Calculated properties

| crystal | case | functional | remark | result |
|---|---|---|---|---|
| an O vacancy in amorphous In-Ga-Zn oxide (In:Ga:Zn = 2:1:2) | 161-atom sample no. 4, Fermi level at the conduction band minimum, against ½O2 | DD-PBE0 | a learned potential made the glass; not checked against measurements; corrected for the glass's own relaxation | lowest formation energy plus long-range migration barrier (charge +2) 3.87 eV |
| P42/nmc tetragonal HfO₂, Fe on 12.5% of cation sites, compensating O vacancies on 3.12% of O sites | zero external stress, random alloy modelled by one Hf₂₈Fe₄O₆₂ SQS | DFT (LDA) | the same calculation in r2SCAN+rVV10 missed its lab check; the tetragonal cell is distorted, and is tetragonal only on average; the gap is narrow, which makes responses unsure | mean static permittivity (at fixed strain) 26.3; lowest principal static permittivity (at fixed strain) 22.9; middle principal static permittivity (at fixed strain) 26.2; highest principal static permittivity (at fixed strain) 29.7 |
| SiO₂/Si(110) stack | Si atom (bonded to 1 O at 1.67 Å and 3 Si at 2.32 to 2.35 Å; 4.1 Å from the defect's centre; 1.0 Å into the Si from the interface) at a Si vacancy (charge 0; 1.0 Å into the Si from the interface) in a stack | r²SCAN ΔSCF on HSE06 geometries | atoms' shifts narrowly missed their lab check; one small model of the interface; atoms move off their sites; the frozen core made Si's shifts 12% too large in test molecules; not converged with the cell's size | core-level Si 2p binding-energy shift (relative to the same atom without the defect) -0.04 eV |
| the gas-phase reaction InMe2(NHtBu) → InMe2 + NHtBu | - | PBE0-D3(BJ) | - | In-N distance to the leaving ligand in the reactant 2.030 Å; total Wiberg-Mayer bond order to the leaving ligand 0.97; relaxed force constant of the bond that breaks 273 N/m; Bader charge on the leaving ligand in the reactant -0.56 e; electronic dissociation energy to unrelaxed fragments 300 kJ/mol |
| Σ13 (111) twist grain boundary in fcc Cu | - | DFT (r2SCAN) | not checked against measurements | work of separation 2.73 J/m² |
| amorphous InGaZnO4 of low density (5.53 g/cm³) | O atom (bonded to 1 In and 3 Zn at 1.93 to 2.10 Å), defect-free, quenched sample 3 | DFT (r2SCAN) | such values missed their lab check; a learned potential made the glass | quadrupole coupling C_Q of ¹⁷O 1.93 MHz; field-gradient asymmetry η 0.37 |
| the gas-phase dissociative electron attachment e⁻ + SiF(SH) → SiF + SH⁻ | - | ωB97M-V//ωB97X-D3(BJ) | not checked against measurements | thermochemical threshold energy at 0 K 1.54 eV |
| SiI₂ adsorbate on Ru/Si-terminated RuSi(110) in the CsCl structure | - | RPBE//rev-vdW-DF2 | the same calculation in rev-vdW-DF2 missed its lab check on binding energies; some starts fell apart, so it may be short-lived | harmonic free energy of adsorption at 10 Pa (200 °C) -0.11 eV; harmonic free energy of adsorption at 10 Pa (300 °C) 0.15 eV; harmonic free energy of adsorption at 10 Pa (400 °C) 0.41 eV |
| Ti + Cu system (two neutral atoms in free space) | lowest state found, φ defined by V(r) = (Z_1Z_2e²/4πε_0r)φ(r) | scalar-relativistic r²SCAN | not checked against measurements; r2SCAN's free Ti atom has a configuration that isn't the lowest in CCSD(T) | screening function (1.4 Å apart) 0.00145; screening function (1.5 Å apart) 0.000903; screening function (1.6 Å apart) 0.000521; screening function (1.8 Å apart) 1.57e-05; screening function (2 Å apart) -0.000278 |
| HCOOH_ads on molybdenum (321) | - | detailed balance with unit sticking on optB88-vdW//rev-vdW-DF2 | the same calculation in rev-vdW-DF2 missed its lab check on binding energies | log10 of the desorption rate constant in s⁻¹ (200 °C) -1.1; log10 of the desorption rate constant in s⁻¹ (300 °C) 2.1; log10 of the desorption rate constant in s⁻¹ (400 °C) 4.2 |
| reaction [Cd(H₂O)₇]²⁺ + C₆H₄N₃⁻ ⇌ [Cd(C₆H₄N₃)(H₂O)₅]⁺ + 2 H₂O in aqueous solution | ligand, in any protonation state: benzotriazole | ωB97M-V/SMD//B3LYP-D4 with 12 explicit outer waters | this method missed its lab check; the method's mean absolute error on like measurements is 1.8 log units | log10 of the binding constant at 25 °C 4.1; standard Gibbs energy of reaction at 25 °C -23.4 kJ/mol |
| the gas-phase ion-pair formation e⁻ + SbOBr2 → SbOBr⁺ + Br⁻ + e⁻ | - | r²SCAN-D4//ωB97X-D3(BJ) | not checked against measurements | thermochemical threshold energy at 0 K 7.74 eV |